With DFT (LDA), we obtain for orthorhombic Ti-Nb-Mn-Fe compound TiNbMn3Fe (Cmc21, #36) a heat of formation of -0.30 eV atom⁻¹.